ωB97M-V//ωB97X-D3(BJ) gives gas-phase elimination of an atomic chlorine anion from AsCl₂(NiPr₂)⁻ to leave AsCl(NiPr₂) (remark: not checked against measurements) an energy change on dissociation at 0 K of 1.07 eV.
LAK on r2SCAN geometries predicts that an O atom (bonded to 3 In; 3.67 Å from the defect) at interstitial H (charge -1; as a hydroxyl; nearest metals In at 2.6 Å, In at 2.7 Å, In at 2.7 Å, In at 2.7 Å and In at 2.7 Å) in amorphous phase of In-Ga-Zn-O with 4:1:1 cation stoichiometry (remark: such values missed their lab check; a learned potential made the glass; the structure isn't a minimum in HSE06; it may ionize in a larger cell; metals trap two of the electrons, and in HSE06 such forms are almost never as stable as charge +1) has a ¹⁷O NMR quadrupolar coupling parameter C_Q of 3.22 MHz.
optB88-vdW//rev-vdW-DF2 gives SiCl₄* → SiCl₃* + Cl* on Ni/Si-terminated NiSi(111) with 1.9 Cp/nm² preadsorbed (cell cross-section 1.54 nm^2) (remark: the same calculation in rev-vdW-DF2 missed its lab check on clean surfaces' barriers; the saddle is mainly another motion than the bond's breaking) an intrinsic activation energy of the surface step, from the adsorbed reactant of 0.49 eV and a TS energy vs. gas-phase reactant of -0.22 eV.
PBEsol ΔSCF on HSE06 geometries gives an O atom (bonded to 1 Ga at 1.92 Å, 2 Zn at 2.09 to 2.12 Å and 1 In at 2.17 Å; 2.8 Å from the defect's centre; 4.4 Å into the amorphous InGaZnO4 from the interface) at an O vacancy (charge 0; 2.2 Å into the amorphous InGaZnO4 from the interface) in a stack of amorphous InGaZnO₄ with an amorphous SiO₂ overlayer (remark: atoms' shifts narrowly missed their lab check; one small model of the interface) an O 1s CLS vs. the same atom with the defect absent of -0.10 eV, an O 1s initial-state shift referenced to the same atom without the defect of 0.09 eV and a final-state relaxation contribution to the O 1s BE shift vs. the same atom with no defect of -0.19 eV.
PBEsol ΔSCF on r2SCAN+rVV10 geometries gives an O atom (in CH3O3S; bonded to S, and to Ga of the surface) of the adsorbed product of the step OH* + MeSO3H → O3SMe* + H2O on (010)-oriented β-Ga₂O₃ with a hydroxylated surface (terminal OH: 5.8 × 10¹⁴ cm⁻², bridging OH: 5.8 × 10¹⁴ cm⁻²) (surface coverage 0.73 nm⁻²) (remark: its lab check passed, but had no case like this; the product may have lower forms) an O 1s binding energy (referenced to the vacuum level of the adsorbate-free surface, calibrated to one measured line) of 537.27 eV and an O 1s CLS relative to the substrate component of 1.49 eV.
PBEsol predicts that randomly placed Ag atoms on Al sites in Al3Sc (space group Pm-3m) (5.8 per 100 lattice sites, or 8% of the Al sites) has a d_min(Ag–Ag) of 2.91 Å, a shortest Ag–Sc distance of 2.89 Å, a shortest Ag–Al distance of 2.80 Å, a d_min(Sc–Sc) of 3.91 Å, a shortest Sc–Al distance of 2.80 Å and a d_min(Al–Al) of 2.81 Å.
PBEsol + Landauer transport gives Ti at the Σ5 CSL twist boundary on the (001) plane of fcc Cu (Cu-site substitution, solute areal density 3.13 nm⁻²) (remark: the same calculation in r2SCAN missed its lab check on pure metals' clean boundaries; what a magnetic solute adds depends strongly on the functional; the functionals differ on the solute's moment; may not be converged; its magnetic state is unsure) a spin-up areal resistance of 1.42 fΩ m² and a RA_↓ of 1.42 fΩ m².
HSE06 on r2SCAN geometries predicts that V-doped 4H-SiC (P6₃mc, 1.3×10²¹ cm⁻³, 2.78% of C sites substituted) (supercell with periodic neutral dopants, hexagonal site, 4 nearest-neighbour Si, lattice vectors of the undoped host (r2SCAN), site symmetry m, scalar-relativistic (no SOC)) (remark: not checked against measurements; another form is close in energy, and other methods may prefer it) has an average energy of the lowest majority-spin V d-like level in the conduction band referenced to the VBM of 4.32 eV, a bottom of the lowest V d level in the majority-spin channel of the conduction band, relative to the valence band maximum of 4.02 eV, a top of the lowest V d level in the majority-spin channel of the conduction band above the valence band maximum of 4.50 eV, a fractional occupation of the lowest-energy majority-spin V d level in the CB of 0.0 % and a fraction on V of the lowest V d level in the majority-spin conduction band of 36 %.
harmonic transition-state theory on optB88-vdW//rev-vdW-DF2 predicts that the reaction Ru(CH3)Cp(CO)2* → Ru(CH2)Cp(CO)2* + H* on Ru(0001) precovered with 10.1 H per nm² (cell cross-section 1.59 nm^2) (remark: the same calculation in rev-vdW-DF2 missed its lab check on clean surfaces' barriers; the search may have missed a lower arrangement of the layer; may be too fast, as any rise to the separated fragments isn't counted) has a log10 of the forward rate constant in s⁻¹ at 200 °C of 7.8, a log10 of the forward rate constant in s⁻¹ at 300 °C of 8.7, a log10 of the forward rate constant in s⁻¹ at 400 °C of 9.3 and a log10(sr) at 300 °C, with sr the reactive sticking coefficient without blocking by the layer of 0.0.
transition-state theory on RPBE//r2SCAN+rVV10 gives the etch step (*Si)(*SiH)2Si• + SF6(g) → (*Si)(*SiH)2SiF + SF5(g) (the dangling bond taking F from SF6) on H-terminated Si(110) (one H per surface Si atom) (supercell cross-section 1.25 nm²) (remark: r2SCAN+rVV10 missed its lab check on barriers; semilocal DFT tends to lower or remove radicals' barriers) a log10(r/s⁻¹) for barrier crossing per vacant site from the gas at 1 Torr and 25 °C of -0.5, a log10(r/s⁻¹) for barrier crossing per vacant site from the gas at 1 Torr and 250 °C of 1.3 and a log10(r/s⁻¹) for barrier crossing per vacant site from the gas at 1 Torr and 600 °C of 2.5.
DD-r2SCAN gives a lead-on-zinc substitution in zinc-blende ZnS (space group #216) (most favourable atomic arrangement for each defect charge) (remark: not checked against measurements) a principal value of the isotropic elastic dipole tensor, P, for q = +1 and EF = E_VBM (positive = expansive) of 11.0 eV.
HSE06 predicts that the oxygen vacancy next to a silicon-on-hafnium antisite defect in HfSiO₄ (space group #141) (charge +1, spin 1/2, about Cs symmetry, nucleus: O with 1 Si at 1.63 Å and 2 Hf at 2.20 to 2.23 Å, 1.63 Å from the atom with the most spin) (remark: this charge is never the stable one) has an isotropic hyperfine interaction with the oxygen-17 nucleus of -67.4 MHz, an electron–nuclear dipolar coupling constant T for ¹⁷O (A∥ = A_iso + 2T) of -14.6 MHz, a ¹⁷O quadrupole coupling constant of 3.58 MHz, a quadrupole asymmetry parameter of 0.83, a net unpaired spin inside the atomic Voronoi polyhedron of 0.092 electrons and a spin-up minus spin-down s occupation in the atom's PAW sphere of 0.008 electrons.